ZrSn2SSe5 (space group Cm), sheet, 1 layer by LDA (remark: doubtful) -> conduction band minimum below the vacuum level 5.82 eV
CsSnBi (space group P63mc), (10-10) surface, 4.0 Å film by HSE06 -> conduction band minimum below the vacuum level 3.41 eV
TaAlN2 (space group P3m1), (11-20) surface, 9.3 Å film by HSE06 (remark: doubtful) -> conduction band minimum below the vacuum level 2.87 eV
Cd4ZnO5 (space group R3m), (11-20) surface, 7.0 Å film by HSE06 -> conduction band minimum below the vacuum level 4.63 eV
orthorhombic LaYO3(001) surface (space group Pnma, no. 62), film 11.7 angstroms in thickness by WC -> conduction band minimum below the vacuum level 1.38 eV
hexagonal AgAuAl2O4(11-20) surface (space group P-6m2, no. 187), film 7.2 angstroms in thickness by vdW-DF-C09 -> conduction band minimum below the vacuum level 4.10 eV
SrCaMgAsSb (space group Cmc21), (100) surface, 4.5 Å film by PBEsol -> conduction band minimum below the vacuum level 3.03 eV
YAlO3, (010) film, film thickness ~11 Å, plane indexed on the ordered lattice by LDA -> conduction band minimum below the vacuum level 2.93 eV
monoclinic Na5H4F(110) surface (space group C2/m, no. 12), film 9.5 angstroms in thickness by r2SCAN -> conduction band minimum below the vacuum level 0.97 eV
tetragonal CaAg2SnS4(100) surface (space group I-42m, no. 121), film 9.2 angstroms in thickness by HSE06 -> conduction band minimum below the vacuum level 3.88 eV
RuNbO4 (space group P-421m), (100) surface, 9.6 Å film by r²SCAN+D3(BJ) -> conduction band minimum below the vacuum level 6.30 eV
trigonal CsK2At3(10-10) surface (space group P-3m1, no. 164), film 13.5 angstroms in thickness by LDA -> conduction band minimum below the vacuum level 2.64 eV
Cd2ZnS3 (space group P63mc), (10-10) surface, 6.9 Å film by HSE12 -> conduction band minimum below the vacuum level 3.63 eV
rhombohedral B4PAs2Sb(11-20) surface (space group R3m, no. 160), film 6.8 angstroms in thickness by PBEsol -> conduction band minimum below the vacuum level 4.84 eV
Ca2AlGeAs (space group P21/m), (010) surface, 16.9 Å film by HSE06 -> conduction band minimum below the vacuum level 2.96 eV
cubic CaTiF6(001) surface (space group Fm-3m, no. 225), film 4.1 angstroms in thickness by r2SCAN -> conduction band minimum below the vacuum level 4.34 eV
Ga2Al2BAs5 (space group R3m), (11-20) surface, 3.9 Å film by HSE06 -> conduction band minimum below the vacuum level 3.57 eV
LaCuO3 (space group P21/c), (001) surface, 12.5 Å film by HISS -> conduction band minimum below the vacuum level 3.13 eV
Sr3Cd2P4 (space group C2/m), (010) surface, 8.6 Å film by HSEsol -> conduction band minimum below the vacuum level 2.63 eV
tetragonal Cs2UO4(100) surface (space group I4/mmm, no. 139), film 10.9 angstroms in thickness by r²SCAN+D3(BJ)-ATM -> conduction band minimum below the vacuum level 2.24 eV
monoclinic Pb4SnS4Se(010) surface (space group Cm, no. 8), film 8.4 angstroms in thickness by LDA -> conduction band minimum below the vacuum level 3.52 eV
hexagonal MgO(11-20) surface (space group P63mc, no. 186), film 8.1 angstroms in thickness by revTPSS -> conduction band minimum below the vacuum level 2.38 eV; vs measured: MgO (Fm-3m): electron affinity = 1 eV
monoclinic TiSn3S8 (space group P2/m, no. 10), sheet, 1L by rev-vdW-DF2 -> conduction band minimum below the vacuum level 6.17 eV
tetragonal LaZnPO(101) surface (space group P4/nmm, no. 129), film 7.3 angstroms in thickness by r²SCAN+D3(BJ) -> conduction band minimum below the vacuum level 1.56 eV